TlCr5S8 [C2/m], neutral Cr vacancy (site 2 of 3), 28-atom cell by PBEsol+DMFT (remark: not the ground state) → largest paramagnetic-state d-shell local moment at long times 3.034 μB, highest instantaneous on-site magnetic moment of the d electrons 3.273 μB
Ba2CuF2O2 [I4/mmm] by PBEsol+DMFT → largest paramagnetic-state d-shell local moment at long times 0.780 μB, highest instantaneous on-site magnetic moment of the d electrons 0.910 μB
Br4Cl2RuTl2 [C2/m], (001) face, 11.7 Å thick by PBEsol+DMFT → largest paramagnetic-state d-shell local moment at long times 1.719 μB, highest instantaneous on-site magnetic moment of the d electrons 2.118 μB
GeCu2O4 [Fddd], Mo substituting for Ge, 1 in 4 by PBEsol+DMFT → largest paramagnetic-state d-shell local moment at long times 1.514 μB, highest instantaneous on-site magnetic moment of the d electrons 2.007 μB
Ag2Ni7 [P-31m] by PBEsol+DMFT → largest paramagnetic-state d-shell local moment at long times 0.409 μB, highest instantaneous on-site magnetic moment of the d electrons 1.031 μB
Rh3CuNi4 [Cmmm] by PBEsol+DMFT → largest paramagnetic-state d-shell local moment at long times 0.223 μB, highest instantaneous on-site magnetic moment of the d electrons 1.272 μB, mass enhancement factor 1.581
Mn3O6W [R-3], neutral W-site vacancy (VW) (site 2 of 2), 40-site supercell by PBEsol+DMFT (remark: not the ground state) → largest paramagnetic-state d-shell local moment at long times 4.806 μB, highest instantaneous on-site magnetic moment of the d electrons 4.826 μB
double perovskite La2NiO6Pt, (010) face, 5.7 Å thick by PBEsol+DMFT → largest paramagnetic-state d-shell local moment at long times 1.112 μB, highest instantaneous on-site magnetic moment of the d electrons 1.431 μB